Computed values

r²SCAN gives an ordered alloy with Ge on 1 of 8 Al sites in Al1 N1 [P6₃mc, hexagonal] (wurtzite-type, uncharged Al₇GeN₈ cell in space group P3m1, [0001] tensile loading with all other stresses relaxed to zero) (remark: run without spin, though a magnetic state lies lower at the highest stress) a separation of the germanium–nitrogen neighbours most extended by the load at 0% applied tensile strain of 2.112 Å, a separation of the germanium–nitrogen neighbours most extended by the load at 1% applied tensile strain of 2.151 Å, a separation of the germanium–nitrogen neighbours most extended by the load at 2.5% applied tensile strain of 2.224 Å, a separation of the germanium–nitrogen neighbours most extended by the load at 5% applied tensile strain of 2.377 Å, a separation of the germanium–nitrogen neighbours most extended by the load at 7.5% applied tensile strain of 2.538 Å and a separation of the germanium–nitrogen neighbours most extended by the load at 10% applied tensile strain of 2.692 Å.